Computed values

Formula, Space group, System, Theory, Remark, Result
(110) ZrNiCuAl surface, F-43m, 6.5 Å film, DFT-r2SCAN, -, mean nearest-neighbour (NN) spacing 2.563 Å; film thickness t from the outermost nuclear positions 4.510 Å; min. internuclear distance 2.511 Å
PtCoGe, -, "(010) film, about 9 Å thick (on the ordered crystal's own axes), with Ir for the outermost Co", DFT-PBEsol, -, mean nearest-neighbour (NN) spacing 2.408 Å; separation of the outermost nuclei along the surface normal 7.880 Å; distance from a substituted site to the nearest host atom in the film 2.440 Å
SrGeF, R-3m, "(11-20) surface, 4.1 Å film", DFT-r2SCAN, -, mean nearest-neighbour (NN) spacing 2.404 Å; film thickness t from the outermost nuclear positions 2.042 Å; min. internuclear distance 2.394 Å
(100) BaYBi surface, I4/mmm, 4.9 Å film, DFT-r2SCAN, -, mean nearest-neighbour (NN) spacing 3.313 Å; film thickness t from the outermost nuclear positions 3.330 Å; min. internuclear distance 3.170 Å
(110) Ag3CuAl2 surface, P4mm, 10.7 Å film, DFT-r2SCAN, -, mean nearest-neighbour (NN) spacing 2.628 Å; film thickness t from the outermost nuclear positions 8.583 Å; min. internuclear distance 2.424 Å
(11-20) MgCd3S2Se2 surface, R3m, 6.3 Å film, DFT-HSE06, -, mean nearest-neighbour (NN) spacing 2.502 Å; film thickness t from the outermost nuclear positions 4.727 Å; min. internuclear distance 2.381 Å
Mo2SeTe3, Pm, "sheet, 1 layer", r2SCAN+D3(BJ), -, mean nearest-neighbour (NN) spacing 2.643 Å; separation of the outermost nuclei along the surface normal 3.894 Å; lattice constant a 3.399 Å; b-axis lattice constant 6.290 Å
(11-20) V2CSn MAX phase surface, -, 4.6 Å film, DFT-r2SCAN, -, mean nearest-neighbour (NN) spacing 2.160 Å; film thickness t from the outermost nuclear positions 3.361 Å; min. internuclear distance 1.917 Å
HfSeTe, Cm, "sheet, 2 layers", r2SCAN+D3(BJ), -, mean nearest-neighbour (NN) spacing 2.729 Å; separation of the outermost nuclei along the surface normal 10.31 Å; average spacing between adjacent layers 6.644 Å
(100) Hf2CuIn surface, I4/mmm, 6.6 Å film, DFT-r2SCAN, -, mean nearest-neighbour (NN) spacing 2.808 Å; film thickness t from the outermost nuclear positions 4.506 Å; min. internuclear distance 2.673 Å
(11-20) TiBiSe2 surface, P-6m2, 3.5 Å film, DFT-r2SCAN, -, mean nearest-neighbour (NN) spacing 2.598 Å; film thickness t from the outermost nuclear positions 2.057 Å; min. internuclear distance 2.501 Å
(100) VW8 surface, I4/mmm, 14.1 Å film, DFT-r2SCAN, -, mean nearest-neighbour (NN) spacing 2.646 Å; film thickness t from the outermost nuclear positions 12.33 Å; min. internuclear distance 2.518 Å
(100) Fe4Pt4Ni surface, I4/mmm, 16.1 Å film, DFT-PBEsol, -, mean nearest-neighbour (NN) spacing 2.574 Å; film thickness t from the outermost nuclear positions 14.69 Å; min. internuclear distance 2.426 Å
NaCrF6, Fm-3m, "(001) surface, 8.1 Å film", DFT-r2SCAN, -, mean nearest-neighbour (NN) spacing 1.822 Å; film thickness t from the outermost nuclear positions 7.741 Å; min. internuclear distance 1.707 Å
(100) MnCu2Zn6 surface, C2/m, 10.5 Å film, DFT-r2SCAN, not the ground state, mean nearest-neighbour (NN) spacing 2.579 Å; film thickness t from the outermost nuclear positions 9.751 Å; min. internuclear distance 2.529 Å
(100) Nb8V2Mo surface, C2/m, 15.1 Å film, DFT-r2SCAN, -, mean nearest-neighbour (NN) spacing 2.685 Å; film thickness t from the outermost nuclear positions 13.69 Å; min. internuclear distance 2.434 Å